Simulation summary

DD-RSH-CAM gives interstitial Mg in cubic Sc2O3 [Ia-3] (remark: this charge state isn't settled) a distance from the Mg atom to its nearest neighbour, O (charge -1) of 1.99 Å, a distance from the Mg atom to its nearest neighbour, O (charge -2) of 2.00 Å, a distance from the Mg atom to its nearest neighbour, O (charge -3) of 2.00 Å and a distance from the Mg atom to its nearest neighbour, O (charge -4) of 1.99 Å. HSE predicts that the Mg interstitial in rutile SnO2 [P42/mnm] has a distance from the Mg atom to its nearest neighbour, O (charge +2) of 1.90 Å. r²SCAN gives the Mg interstitial in m-ZrO2 (remark: this charge state isn't settled) a distance from the Mg atom to its nearest neighbour, O (charge 0) of 1.89 Å. DD-RSH-CAM gives the Mg interstitial in wurtzite BeO [P63mc] (remark: the guest may have taken a host atom's site; this charge state isn't settled) a distance from the Mg atom to its nearest neighbour, O (charge -1) of 1.89 Å and a distance from the Mg atom to its nearest neighbour, O (charge -2) of 1.89 Å. DD-RSH-CAM predicts that the Mg interstitial in ferroelectric LiTaO3 [R3c] (remark: the guest may have taken a host atom's site) has a distance from the Mg atom to its nearest neighbour, O (charge +2) of 2.03 Å and a distance from the Mg atom to its nearest neighbour, O (charge +1) of 2.04 Å. r²SCAN gives a Mg atom occupying a Hf lattice site in HfZrO4 [Cmmm] a distance from the Mg atom to its nearest neighbour, O (charge -1) of 2.10 Å and a displacement of the Mg atom from the lattice site (charge -1) of 0.06 Å. r²SCAN gives interstitial Mg in rutile TiO2 [P42/mnm] a distance from the Mg atom to its nearest neighbour, O (charge +2) of 1.87 Å and a distance from the Mg atom to its nearest neighbour, O (charge +1) of 1.87 Å. r²SCAN predicts that a Mg atom occupying a Pb lattice site in orthorhombic PbZrO3 (at the 4g position with 4 O nearest neighbors at 2.50 Å on average) (remark: this charge state isn't settled) has a distance from the Mg atom to its nearest neighbour, O (charge +1) of 2.03 Å, a displacement of the Mg atom from the lattice site (charge +1) of 0.56 Å, a distance from the Mg atom to its nearest neighbour, O (charge 0) of 2.01 Å, a displacement of the Mg atom from the lattice site (charge 0) of 0.55 Å, a distance from the Mg atom to its nearest neighbour, O (charge -2) of 2.02 Å and a displacement of the Mg atom from the lattice site (charge -2) of 0.56 Å.